Computed values

Compound	Space group	Case	Functional	Remark	top zone-centre optical mode [cm^-1]
Ta2CrIr	No. 123	at 8 GPa	HSEsol	without LO-TO splitting	312